Task: estimate the DFT (PBEsol) result for HfZrSiP (space group P-6m2).
Answer: bulk modulus B0 134 GPa

Task: estimate the DFT (PBEsol) result for Nd3Pt2In3 (space group P-62m).
Answer: cell volume per atom 24.0 Å³/atom

Q: What does r2SCAN meta-GGA give for Ca2ZnSb2 (space group C2/m)?
A: The d_avg (Sb site to first-shell neighbours) is 3.276 Å.

Task: estimate the AM05 result for Mg2Hg3ZnS6 (space group P3m1) (at 1 GPa).
Answer: electron effective mass 0.11 m0